Calculated properties

TiVCo4Sn2 (No. 123) / MACE-MPA-0 (machine-learned potential) / energy of mixing from VCo2Sn and TiCo2Sn in the Fm-3m structure 0.701 meV/atom